HSE06+D3 predicts that NdFeTe3 (P4/nmm) (remark: 4f levels left out) has a calculated electronic band gap of 0.00 eV.
PBEsol predicts that LiGeSe (P-3m1) has a calculated electronic band gap of 0.00 eV.
r2SCAN+rVV10 gives Na4Cd2Bi2O (I4/mmm) (remark: without spin-orbit coupling) a calculated electronic band gap of 0.14 eV.
r2SCAN predicts that Ga5Ge7H41K12 (Pm, no. 6) has a calculated electronic band gap of 3.46 eV.
HSE06 gives thallium chromium telluride (TlCrTe2) (Fd-3m, no. 227) a calculated electronic band gap of 0.00 eV.
r2SCAN+rVV10 gives Al3Sb3Si4 (Pm, no. 6) a calculated electronic band gap of 0.00 eV.
HSE06 gives KCrTeSe (F-43m) a calculated electronic band gap of 0.81 eV.
HSE06 predicts that sodium calcium vanadium oxide (NaCaVO4) (Cmcm, no. 63) has a calculated electronic band gap of 5.32 eV.
r2SCAN predicts that Mo2O5Si (P-1, no. 2) has a calculated electronic band gap of 1.53 eV.
r2SCAN+rVV10 predicts that hafnium fluoride (HfF4) (I4/mmm, no. 139) has a calculated electronic band gap of 5.89 eV.
r2SCAN gives Mn2IrGa intermetallic (I-4m2, no. 119) a calculated electronic band gap of 0.00 eV.
r2SCAN predicts that Pt2Al intermetallic (Pnma, no. 62) (without spin polarization) has a calculated electronic band gap of 0.00 eV.